{"formula": "CaLa2Si6", "sg": "#191", "xc": "DFT (r2SCAN)", "volume [Å^3/atom]": 21}
{"formula": "C18H28MnN6O2S2", "sg": "#2", "xc": "r²SCAN+rVV10", "volume [Å^3/atom]": 10}
{"formula": "C5H10", "sg": "#14", "xc": "r²SCAN+rVV10", "volume [Å^3/atom]": 7}
{"formula": "BBaCuS3", "sg": "#12", "xc": "DFT (r2SCAN)", "volume [Å^3/atom]": 22}
{"formula": "C12H16O3S", "sg": "#4", "xc": "r²SCAN+rVV10", "volume [Å^3/atom]": 9}
{"formula": "Ca3MnGa3Ge2", "sg": "P-62m", "xc": "DFT (r2SCAN)", "volume [Å^3/atom]": 21}
{"formula": "V3W3Ge2", "sg": "R32", "xc": "DFT (r2SCAN)", "volume [Å^3/atom]": 14}
{"formula": "Ca3Cu2Ge4", "sg": "#12", "xc": "DFT (r2SCAN)", "volume [Å^3/atom]": 20}
{"formula": "Cl8HPu2", "sg": "#2", "xc": "r²SCAN+rVV10", "volume [Å^3/atom]": 25}
{"formula": "Ba7In13", "sg": "#164", "xc": "DFT (r2SCAN)", "volume [Å^3/atom]": 32}
{"formula": "As4Bi4CoFe3O24", "sg": "#2", "xc": "r²SCAN+U", "volume [Å^3/atom]": 13}
{"formula": "Ba4CaO15Ti5", "sg": "#123", "xc": "DFT (r2SCAN)", "volume [Å^3/atom]": 12}
{"formula": "Cu2Hf2Ti3", "sg": "#160", "xc": "DFT (r2SCAN)", "volume [Å^3/atom]": 17}
{"formula": "Ni4SmSn2", "sg": "#140", "xc": "DFT (r2SCAN)", "volume [Å^3/atom]": 16}
{"formula": "Cu2F8TlY", "sg": "#97", "xc": "DFT (r2SCAN)", "volume [Å^3/atom]": 14}
{"formula": "Mg3Sn6Y", "sg": "#11", "xc": "DFT (r2SCAN)", "volume [Å^3/atom]": 25}